crystal  space group  system  method  remark  result
HfSe2  -  I-for-Se substitution in a sheet, -0.8% in-plane biaxial strain, 1 in 24 substituted  DFT (PBE)  doubtful: it includes the strain energy of another functional's geometry  substitution energy 0.47 eV
trigonal ordered AlAs0.5Sb0.5  P3m1, No. 156  (11-20) face, 10.4 Å thick film  PBE+D3  doubtful: it includes the strain energy of another functional's geometry  surface energy 0.64 J/m2